Simulation summary

* Si (space group Fd-3m), V_Si at the 90° perfect (Lomer) dislocation, Burgers vector 1/2⟨110⟩, line along ⟨110⟩, glide plane (001), core structure: 5/7 ring, one defect per 15.4 Å of line: HSE06 on r2SCAN geometries (remark: the same calculation in r2SCAN missed its lab check; the crystal between the cell's cores is strongly sheared) defect–dislocation interaction energy, attraction counted as positive, Fermi energy 0.23 eV above the valence band edge 2.23 eV, defect–dislocation interaction energy, attraction counted as positive, Fermi energy 0.93 eV above the valence band edge 2.09 eV
* GaN (space group P6_3mc), Ga-site Si at a full basal ⟨a⟩ screw dislocation, Burgers vector 1/3⟨11-20⟩, line along ⟨11-20⟩, core structure: shuffle set, in the middle of a six-membered ring, one defect per 12.7 Å of line: HSE06 on r2SCAN geometries (remark: the same calculation in r2SCAN missed its lab check in Si) defect–dislocation interaction energy, attraction counted as positive, Fermi energy 0.16 eV above the valence band edge 0.11 eV, defect–dislocation interaction energy, attraction counted as positive, Fermi energy 2.98 eV above the valence band edge 0.11 eV
* W (space group Im-3m), nickel replacing tungsten at the pure screw (1/2)⟨111⟩ dislocation, dislocation with b = 1/2⟨111⟩ lying along ⟨111⟩, defect–image distance 8.2 Å along the line: RPBE on PBEsol geometries (remark: the same calculation in r2SCAN missed its lab check) Eb to the dislocation, positive if attractive 0.99 eV
* Mo (space group Im-3m), Ti_Mo at a ⟨100⟩-type edge dislocation, ⟨100⟩(011) slip system, dislocation line along ⟨011⟩, one defect every 8.9 Å along the dislocation: r2SCAN on PBEsol geometries (remark: this method missed its lab check in other metals) Eb to the dislocation, positive if attractive 0.05 eV
* Ti (space group P6_3/mmc), zinc on the titanium site at the prism-plane a-type edge dislocation, 1/3⟨11-20⟩(1-100) slip system, line direction ξ = [0001], 1 defect per 9.2 Å of line length: RPBE on PBEsol geometries (remark: the same calculation in r2SCAN missed its lab check in other metals) Eb to the dislocation, positive if attractive 0.38 eV
* GaAs (space group F-43m), H_i at the Ga-terminated core of the 90° Shockley partial, Burgers vector 1/6⟨112⟩, line along ⟨110⟩, glide plane (111), core structure: glide set, with the double-period reconstruction, one defect per 16.0 Å of line: r2SCAN meta-GGA (remark: this method missed its lab check in Si; includes the potential of a charged line, which depends on the cell) defect–dislocation interaction energy, attraction counted as positive, Fermi energy 0.21 eV above the valence band edge 1.54 eV, defect–dislocation interaction energy, attraction counted as positive, Fermi energy 0.82 eV above the valence band edge 1.30 eV
* SiC (space group P6_3mc), P_Si at a 90° Si-core Shockley partial on the (0001) basal plane, 4H polytype, Burgers vector 1/3⟨1-100⟩, line along ⟨11-20⟩, glide plane (0001), core structure: glide set, with the double-period reconstruction, one defect per 12.3 Å of line: dielectric-dependent r2SCAN hybrid on r2SCAN geometries (remark: the same calculation in r2SCAN missed its lab check in Si) segregation energy to the dislocation for charge state +1, sign chosen so that positive means attraction 0.76 eV
* Ir (space group Fm-3m), substitutional Ta (Ir site) at the 1/2⟨110⟩ dislocation of 60° character, b = 1/2⟨110⟩, line direction ⟨110⟩, slip plane (111), defect spacing of 8.1 Å along the line: RPBE on PBEsol geometries (remark: the same calculation in r2SCAN missed its lab check in other metals) Eb to the dislocation, positive if attractive 0.50 eV
* Ge (space group Fd-3m), substitutional Ga on the Ge site at a perfect screw dislocation, Burgers vector 1/2⟨110⟩, line along ⟨110⟩, core structure: glide set, reconstructed with a double period, one defect per 16.1 Å of line: r2SCAN meta-GGA (remark: this method missed its lab check in Si) defect–dislocation interaction energy, attraction counted as positive, Fermi energy 0.05 eV above the valence band edge 0.15 eV, defect–dislocation interaction energy, attraction counted as positive, Fermi energy 0.15 eV above the valence band edge 0.15 eV